Simulation summary

compound; symmetry; case; measured; theory; result
Rh₃MoTi₄; P4/mmm; -; -; r2SCAN; mean atomic volume 15.0 Å^3/atom
AlGa₅N₃P₃; P3m1; constrained to the Ga₅AlN₃As₃ lattice; -; HSE12s; computed band gap 0.00 eV
GaIn₄Sb₂As₃; Cm; (100) in-plane biaxial strain of +1%; -; GAM; "strain energy 1.513 meV per atom; mean in-plane stress σ_∥ (positive = tensile) 0.794 GPa"
Ag₃CuTi₄Zr₄; Cm; -; -; LDA; computed band gap 0.00 eV
SnGa₃Co₄; P4/mmm; +0.75% strain applied along the [100] axis; -; PBEsol; mean atomic volume 12.3 Å^3/atom
SiO₂ (silica); P2₁/c; -; SiO2 (amorphous, fused quartz): density = 2200 kg/m³ (298 K); r2SCAN; "density 2.862 g/cm^3; ⟨d_NN⟩ 1.649 Å; a 3.529 Å; lattice constant b 7.555 Å; cell length c 5.231 Å; conventional unit cell angle β 90.01 degrees"
Sn₂MoS₄Se₂; C2/m; -; -; PBEsol+DMFT; "largest long-lived d-shell local moment in the paramagnetic state 1.370 μ_B; largest unscreened (instantaneous) d-shell local moment 2.165 μ_B"
Pd3PtNi6; Cm; Cm order with 41% unlike pairs; -; HISS; magnetic moment 0.76 μB/atom